Computed values

When Ca2Ga2In (space group Immm, no. 71) is calculated with r2SCAN+SOC, the average volume per atom is 24.9 Å3/atom.
We ran optB88-vdW on KLuSe2 (space group P-3m1, no. 164) and found that its calculated band gap is 2.03 eV.
When Li2O (space group Fm-3m) (+1.5% uniaxial strain along [111]) is calculated with GW (G₀W₀@PBE), the calculated lowest direct bandgap is 7.748 eV.
We ran GGA-PBEsol on RbCaSbI6 (space group P312, no. 149) and found that its lowest zone-center optical phonon frequency (negative if imaginary) is 11.20 cm^-1.